Simulation summary

NaCl-type cerium monosulfide | r²SCAN | cohesive energy: 5.81 eV per atom; vs observed: cohesive energy = 288.83 kcal/mol, or 6.2624 eV per atom
Li2GeO3 (space group Cmc21) | r²SCAN | cohesive energy: 4.69 eV per atom
CaZn2N2 (space group P-3m1) | r²SCAN | cohesive energy: 3.47 eV per atom
niobium iron antimonide half-Heusler | r²SCAN | cohesive energy: 4.78 eV per atom
Nb3Se5Cl7 (space group P21/m) | r2SCAN+rVV10 | cohesive energy: 4.11 eV per atom
γ-bismuth tungstate | r2SCAN+rVV10 | cohesive energy: 5.30 eV per atom
cubic Sc2O3 (space group Ia-3) | r²SCAN | cohesive energy: 7.17 eV per atom; vs observed: cohesive energy = 7.07 eV per atom (heats of formation)
tetragonal CsO2 (space group I4/mmm) | r²SCAN | cohesive energy: 3.04 eV per atom